First-principles data

formula	case	functional	remark	binding energy Eb of the molybdenum 3d5/2 level with respect to the Fermi energy after calibration to one experimental line [eV]	molybdenum 3d5/2 core-electron binding energy shift (ΔCEBE) from the same level in the substrate [eV]	initial-state part of BE(Mo 3d5/2) − BE(substrate Mo 3d5/2) [eV]	core-hole screening contribution to the Mo 3d5/2 BE shift relative to the substrate signal [eV]
clean Mo(110) surface	surface Mo atom (bonded to 10 Mo, and to N of the adsorbate; 0.2 Å above the adsorbate-free surface's top heavy atom; one of 2 alike) beside intact adsorbed Ti(NMe2)4, 0.89 nm⁻² coverage	r2SCAN ΔSCF on r2SCAN+rVV10 geometries	its lab check passed, but had no case like this	227.85	-0.05	0.05	-0.10